Task: estimate the r2SCAN result for a (110) slab of Sc₅SiS₄ (I4/m) (5.8 Å film).
Answer: calculated energy gap 0.0 eV